GeC5 (P3m1), -1.2% biaxial strain in the (0001) plane by DFT (r2SCAN) -> calculated E<sub>gap</sub> 0.9 eV
Mn<sub>6</sub>PtAl<sub>2</sub> (P-62m, No. 189) by PET-OMat-S (machine-learned potential) -> elastic stiffness constant C<sub>44</sub> 20.44 GPa, ν (Hill average) 0.195, v<sub>L</sub> (polycrystal) 3.596 km s⁻¹, transverse sound velocity v<sub>t</sub> of the polycrystalline aggregate 2.214 km s⁻¹, elastic Debye temperature θ<sub>D</sub> 307.1 K